formula & case & method & remark & result \\
\hline
acid dissociation [Ni(NH$_3$)$_2$(H$_2$O)$_4$]²⁺ ⇌ [Ni(NH$_3$)$_2$(OH)(H$_2$O)$_3$]⁺ + H⁺ in water & - & ωB97M-V/SMD//B3LYP-D4 with no outer waters and a literature proton hydration energy & this method missed its lab check; the method's mean absolute error on like measurements is 4.1 log units & negative base-10 logarithm of the acid dissociation constant at 25 °C 11.8; ΔG°_rxn(25 °C) 67.3 kJ mol⁻¹ \\
the aqueous equilibrium [Co(SO4)(H2O)5] ⇌ [Co(SO4)(OH)(H2O)4]⁻ + H⁺ & ligand, in any protonation state: sulfate & r2SCAN-D4/SMD//B3LYP-D4 with 12 explicit outer waters & the same calculation in ωB97M-V/SMD missed its lab check; the method's mean absolute error on like measurements is 2.6 log units & negative base-10 logarithm of the acid dissociation constant at 25 °C 6.7 \\